Simulation summary

With B3PW91, we obtain for Cs2AgScCl6 [Fm-3m] a calculated smallest direct gap of 5.193 eV.
Calculations on monoclinic In$_{3}$P$_{2}$Sb [No. 8] with SCAN (remark: doubtful: it includes the strain energy of another functional's geometry) yield a formation energy of -0.2 eV per atom.